Simulation summary

formula	space group	case	method	remark	result
GaPtMn	P6<sub>3</sub>/mmc	Mn<sub>Ga</sub>[0] center, 36-atom supercell, referenced to the pure elements	PBEsol	-	ΔE<sub>f</sub> 1.66 eV
Ti<sub>3</sub>CN<sub>2</sub>	C2/m	-	r2SCAN	-	formation energy per atom -1.70 eV/atom
(110) B2 AlSc surface	-	slab thickness = 16.6 Å	WC	-	mean density of states in a window of roughly ±0.2 eV centred on E<sub>F</sub> 0.563 states/eV per atom
Ga<sub>2</sub>In<sub>3</sub>As<sub>5</sub>	Cm	-	PBE	-	bulk modulus B<sub>0</sub> 52 GPa
(010) GeSiO<sub>4</sub> surface	Pc	slab thickness = 14.1 Å	HSE06@PBE	-	electron affinity χ 4.50 eV
Ge2Si3	R3m	As substituting for Si (site 5 of 6), 1 in 24	PBE	-	unit-cell edge length a 3.961 Å; c-axis lattice parameter 48.23 Å; average of the 4 shortest interatomic distances from the doping site 2.520 Å; relative change in mean atomic volume 0.348 %
(100) TiHfO<sub>4</sub> surface	P2<sub>1</sub>	slab thickness = 14.6 Å	PBE	doubtful: it includes the strain energy of another functional's geometry	surface energy 1.26 J/m2
(11-20) In<sub>2</sub>SbBi surface	R3m	slab thickness = 9.5 Å	LAK	-	electron affinity χ 3.86 eV
Hf3TaNb2N6	P3m1	-	r2SCAN	-	formation energy per atom -1.54 eV/atom
InAlSc<sub>4</sub>N<sub>6</sub>	C2/m	F<sub>i</sub>[0] center, cell size N<sub>atoms</sub> = 48	r2SCAN	-	maximum atomic displacement in the host lattice 0.586 Å
(001) gamma-TaNO surface	-	slab thickness = 6.4 Å	MACE-MPA-0 (machine-learned potential)	-	surface energy 1.01 J/m2
(010) Al<sub>2</sub>GaInP<sub>4</sub> surface	Cm	slab thickness = 5.9 Å	PBEsol	-	electron affinity χ 5.04 eV